{"compound": "CdZn2Te3 (11-20) surface", "space_group": "P3m1, #156", "system": "8.9 Å thick film", "method": "HSE06@PBE", "calculated band gap [eV]": 2.29}
{"compound": "ZnSiO3", "space_group": "C2/m", "method": "GGA-PBEsol", "lowest optical phonon at the zone centre (negative if imaginary) [cm⁻¹]": 108.2}
{"compound": "Hf2ZrS6", "space_group": "P-31m", "system": "sheet, 2 layers", "method": "PBE+D3(BJ)", "cleavage energy [J/m²]": 0.42}
{"compound": "In6AlGaN8", "space_group": "Cm, #8", "method": "GGA-PBE", "remark": "doubtful", "hole mass (harmonic mean over directions) [m_e]": 0.687}
{"compound": "BeZnO2", "space_group": "I-42d, #122", "system": "substitutional Au impurity at the Zn site, 1 in every 10 substituted", "method": "r²SCAN", "remark": "doubtful: it includes the strain energy of another functional's geometry", "substitution energy [eV]": 5.08}
{"compound": "RuAl2", "space_group": "I4/mmm", "system": "Ag substituting for Ru, under -0.5% of biaxial strain in the (001) plane, 1 in 9", "method": "TPSS", "remark": "doubtful: the moment doesn't fit the electron count, so bands are partly filled on this k-mesh", "net spin moment of the cell [μB]": 0.502, "largest spin moment on one atom [μB]": 0.072}
{"compound": "In6Al2As5PSb2", "space_group": "Imm2, #44", "method": "PET-MAD-S 1.6 (machine-learned potential)", "volume [Å³ per atom]": 28.2}
{"compound": "AlB2-type NbB2", "system": "substitutional Mo impurity at the Nb site, 1 in every 8 substituted", "method": "vdW-DF-C09", "remark": "doubtful: it includes the strain energy of another functional's geometry", "substitution energy [eV]": 1.37}
{"compound": "HfSeTe", "space_group": "P3m1", "system": "sheet, 2 layers", "method": "rev-vdW-DF2", "remark": "doubtful", "work function [eV]": 4.97}
{"compound": "hcp Ir (10-10) surface", "system": "7.1 Å thick film", "method": "PET-OMat-S (machine-learned potential)", "surface energy [J/m²]": 2.19}
{"compound": "InGa3AlP5", "space_group": "R3m, #160", "system": "neutral P vacancy (site 3 of 5), cell size N_atoms = 40", "method": "r²SCAN+D3(BJ)-ATM", "largest spin moment on one atom [μB]": 0.064}
{"compound": "ZrOS", "space_group": "P213", "system": "(001) surface, 8.6 Å film", "method": "LDA", "ionization potential [eV]": 5.14}